Calculated properties

## Rb2TiBr4I2 [C2/m], (010) surface, 11.2 Å film
PBEsol results
EA: 4.8 eV